First-principles data

compound; space group; case; theory; remark; workfunction [eV]
IrZn2Ge; P63/mmc; (0001) facet, 16.4 Å thick; r²SCAN; -; 3.85
Ag3Cu; -; (110) film, about 8 Å thick ({100} on the underlying cubic axes); N12; doubtful; 3.84